Cu₄NbRh (F4̄3m, No. 216), neutral Nb-on-Rh antisite defect, 24-atom host supercell / AM05 / density of states within about 0.4 eV of the Fermi level: 0.676 states/eV per atom
Mo₅V₂ (C2/m, No. 12), (001) surface plane, film thickness 20.4 Å / HSE06 / work function: 3.7 eV
Hf₆Ir₅Rh (P1̄, No. 2), neutral interstitial Hf, 24-atom host supercell / HSE06 / density of states within about 0.4 eV of the Fermi level: 0.391 states/eV per atom
Al₃CoLa₃Sn₂ (P6̄2m, No. 189), (101̄0) surface plane, film thickness 12.8 Å / vdW-DF-C09 / work function: 2.8 eV
CdCl₂O₂Pb₂ (C2/m, No. 12), 2D form, 2-layer slab / r²SCAN+rVV10 / mean distance to the nearest neighbour: 2.362 Å / height between the outermost atoms: 10.21 Å / mean spacing of the layers: 6.439 Å
MgBePbGeP4 (I-4) / HSE06 / volume: 21 Å³/atom
F₆HfV (Fm3̄m, No. 225), Cr atom occupying a vanadium lattice site, 1 out of 4 / r2SCAN / lattice constant a: 8.134 Å / mean distance from the doped site to its 6 nearest neighbours: 2.069 Å / change in volume per atom: 0.367 %
Co₇Cu₃ (P3m1, No. 156) / WC / density of states within about 0.4 eV of the Fermi level: 0.842 states/eV per atom / spin polarisation near the Fermi level: -44.79 % / largest spin moment on one atom: 1.628 μB
Ba₂Se₄Si (P2₁/m, No. 11), Sn atom occupying a Si lattice site, 1 out of 4 / HSE06 / computed widest gap near the Fermi level: 2.856 eV / computed gap between filled and empty levels: 2.856 eV
Ir₄NiW₅ (P4/mmm, No. 123), (101) surface plane, film thickness 10.8 Å / HSE06 / work function: 4.5 eV
La₂MgSn₈ (P4/mmm, No. 123), neutral interstitial H atom, 33-atom host supercell / HSE06 / density of states within about 0.4 eV of the Fermi level: 0.437 states/eV per atom
La₂O₆ScTi (P2₁/c, No. 14), (010) surface plane, film thickness 5.7 Å / r2SCAN (remark: doubtful: the result may have an error that comes from the set-up or the analysis) / largest spin moment on one atom: 0.454 μB